Computed values

Within r2SCAN+U, CaMn(SO4)2 in C2/m is found to have an electron band mass of 7.10 m_0. monoclinic Pt₅S₄ in P2₁/c, no. 14 was studied in r²SCAN, where its nearest-neighbour Pt–S distance equals 2.35 angstrom. Within r²SCAN, hexagonal RaMnH₉ in P6₃/mmc, no. 194 is found to have a mean Ra Bader volume of 29.9 Å^3, a mean Mn Bader volume of 8.7 Å^3 and a mean H Bader volume of 7.9 Å^3. triclinic C₁₃H₁₁N₃O₂S in P1̄, no. 2 was studied in r2SCAN+rVV10 shifted to the HSE06 gap, where its zero-frequency electronic refractive index equals 1.82, its electronic dielectric constant equals 3.30, its refractive index at 589 nm equals 1.87, its long-wavelength Δn equals 0.233, its birefringence Δn at 589 nm equals 0.262 and its Abbe coefficient equals 19. Within r²SCAN, monoclinic RuSbAs in P2₁/c, no. 14 is found to have a nearest-neighbour Ru–As distance of 2.49 angstrom and a nearest-neighbour Ru–Sb distance of 2.61 angstrom. tetragonal Cu₂PtAl in I4̄m2, no. 119 was studied in r²SCAN, where its E_f equals -0.51 eV atom⁻¹. Within r²SCAN, HfZrTiNi3PdAs4 in Pm is found to have a Hf 5d orbital occupancy per atom of 3.2, a Hf 5d-band center vs. EF (occupied states) of -3.28 eV, a Zr 4d orbital occupancy per atom of 3.1, a Zr 4d-band center vs. EF (occupied states) of -3.02 eV, a Ti 3d orbital occupancy per atom of 3.0 and a Ti 3d-band center vs. EF (occupied states) of -2.36 eV. ScMg5 in Cmmm was studied in r²SCAN, where its free-carrier plasma energy without interband screening equals 5.21 eV, its lowest bare plasma energy over all polarisations equals 4.80 eV, its lowest plasmon frequency equals 11.21 eV, its plasmonic quality factor −ε1/ε2 at 633 nm equals 0.55, its αs (opaque sample) equals 28 % and its fraction of daylight transmitted by a 10-nm-thick film equals 22 %.